crystal & symmetry & method & remark & formation energy referenced to the P6/mmm phases of YB$_{2}$ and HfB$_{2}$ [meV per atom] \\
\hline
yttrium hafnium boride (Y$_{2}$HfB$_{6}$) & R$\bar{3}$m & DFT-r2SCAN & doubtful: it includes the strain energy of another functional's geometry & 38.47 \\